Simulation summary

formula, space group, case, functional, result
SiSb, R3m, -, rVV10, elastic constant C33 29.42 GPa; elastic constant C44 12.12 GPa; Poisson's ratio (Hill average) 0.238
Zr4MoIr3, "I4/mmm, #139", -, GGA-PBEsol, elastic constant C33 329.9 GPa; elastic constant C44 69.07 GPa; Poisson's ratio (Hill average) 0.332; longitudinal speed of sound in a polycrystal 4.977 km/s; transverse speed of sound in a polycrystal 2.495 km/s; elastic Debye temperature 321.4 K
CsAgC2, "P4_2/mmc, #131", -, r²SCAN, elastic constant C33 13.76 GPa; elastic constant C44 2.23 GPa; Poisson's ratio (Hill average) 0.310
BaAl2ZrO6, R-3, -, GGA-PBEsol, elastic constant C33 184.2 GPa; elastic constant C44 25.74 GPa; median energy of the optical transitions 9.601 eV; Poisson's ratio (Hill average) 0.294; longitudinal speed of sound in a polycrystal 6.488 km/s; transverse speed of sound in a polycrystal 3.507 km/s
SnS2 (tin disulfide), "P4_2/nmc, #137", -, LDA, elastic constant C33 34.18 GPa; elastic constant C44 16.04 GPa; Poisson's ratio (Hill average) 0.298
Cr4Co2CAs, P-3m1, -, GGA-PBEsol, elastic constant C33 420.1 GPa; elastic constant C44 96.62 GPa; Poisson's ratio (Hill average) 0.342; longitudinal speed of sound in a polycrystal 6.563 km/s; transverse speed of sound in a polycrystal 3.219 km/s; elastic Debye temperature 486.4 K
WPt2Al4, "R-3m, #166", -, GGA-PBEsol, elastic constant C33 286.2 GPa; elastic constant C44 66.63 GPa; highest zone-centre vibration of the computed cell 373.8 cm⁻¹; Poisson's ratio (Hill average) 0.313; longitudinal speed of sound in a polycrystal 5.078 km/s; transverse speed of sound in a polycrystal 2.650 km/s
Mg6SnAl, "P4/mmm, #123", constrained to the Mg6GaAl lattice, r²SCAN, elastic constant C33 105.0 GPa; Poisson's ratio (Hill average) 0.279; longitudinal speed of sound in a polycrystal 5.825 km/s; transverse speed of sound in a polycrystal 3.226 km/s; elastic Debye temperature 392.5 K
Sc5AuAg4, "P4/mmm, #123", -, r²SCAN, elastic constant C33 123.6 GPa; elastic constant C44 49.34 GPa; Poisson's ratio (Hill average) 0.338; longitudinal speed of sound in a polycrystal 4.392 km/s; transverse speed of sound in a polycrystal 2.171 km/s; elastic Debye temperature 268.1 K
Ti4PdCu, "P4/mmm, #123", constrained to the Zr4PdCu lattice, r²SCAN, elastic constant C33 52.67 GPa; elastic constant C44 37.19 GPa; Poisson's ratio (Hill average) 0.201; longitudinal speed of sound in a polycrystal 3.956 km/s; transverse speed of sound in a polycrystal 2.420 km/s; elastic Debye temperature 294.5 K
Rb2NaTa3O9, "P-3m1, #164", -, GGA-PBEsol, elastic constant C33 332.7 GPa; elastic constant C44 150.2 GPa; Poisson's ratio (Hill average) 0.243; longitudinal speed of sound in a polycrystal 6.978 km/s; transverse speed of sound in a polycrystal 4.067 km/s; elastic Debye temperature 573.9 K
Pb2ZnSnS4, "R-3m, #166", -, GGA-PBEsol, elastic constant C33 100.7 GPa; elastic constant C44 30.56 GPa; Poisson's ratio (Hill average) 0.418
Pb2CdSnS4, "R-3m, #166", -, GGA-PBEsol, elastic constant C33 93.10 GPa; elastic constant C44 35.81 GPa; Poisson's ratio (Hill average) 0.317; longitudinal speed of sound in a polycrystal 3.877 km/s; transverse speed of sound in a polycrystal 2.007 km/s; elastic Debye temperature 233.2 K
ScPd6Pb2, "P-62m, #189", -, r²SCAN, elastic constant C33 133.8 GPa; elastic constant C44 30.19 GPa; Poisson's ratio (Hill average) 0.374; longitudinal speed of sound in a polycrystal 3.776 km/s; transverse speed of sound in a polycrystal 1.692 km/s; elastic Debye temperature 218.2 K
RbGeBiI6, P312, -, GGA-PBEsol, elastic constant C33 6.31 GPa; elastic constant C44 4.29 GPa; Poisson's ratio (Hill average) 0.333; longitudinal speed of sound in a polycrystal 1.684 km/s; transverse speed of sound in a polycrystal 0.843 km/s; elastic Debye temperature 78.63 K
KOsAlH6, "P312, #149", -, GGA-PBEsol, elastic constant C33 62.27 GPa; elastic constant C44 7.28 GPa; Poisson's ratio (Hill average) 0.317